freestanding polar orthorhombic (Pmn2_1) HfO2 (100) slab with 8 cation layers, indexed on a 3.4 × 5.1 × 3.8 Å cell, bare by r²SCAN+rVV10 (remark: not checked against measurements; the k-mesh can miss a band edge) -> electron affinity (from the bulk band edge, mean of both faces) 1.47 eV
a free-standing (101) film of 5 cation layers cut from tetragonal (P42/nmc) ZrO2, indexed on a 3.6 × 3.6 × 5.2 Å cell, 1×2 cell, bare by one-shot HSE06 on r²SCAN+rVV10 orbitals and geometries (remark: not checked against measurements; the k-mesh can miss a band edge) -> electron affinity (from the bulk band edge, mean of both faces) 2.47 eV
a free-standing (011) film of 8 cation layers cut from monoclinic (P21/c) Hf0.5Zr0.5O2, Hf and Zr in alternate planes, in-plane lattice relaxed, with areas as cut, bare by r²SCAN+rVV10 (remark: not checked against measurements; the k-mesh can miss a band edge) -> electron affinity (from the bulk band edge, mean of both faces) 2.17 eV